Calculated properties

Calculations on Be10O7N2 (space group R3m, #160) with PBE yield a theoretical smallest direct band-gap energy Eg,dir of 5.04 eV.

Experimentally, K2AlF5 (K2AlF5-2, orthorhombic Pbcn) has a density of 2.959 g/cm³ (single crystal, 293 K, X-ray density, single-crystal X-ray diffraction). With HSE06, we obtain for K2AlF5 (space group P4/mmm) a theoretical smallest direct band-gap energy Eg,dir of 8.54 eV and a density of 2.50 g/cc.

Calculations on NbRhO4 (space group Cmmm, #65) with HSE06 yield a theoretical smallest direct band-gap energy Eg,dir of 1.85 eV.

Calculations on KAc2CuSe4 (space group Cmcm) with r2SCAN+rVV10 yield a theoretical smallest direct band-gap energy Eg,dir of 1.40 eV.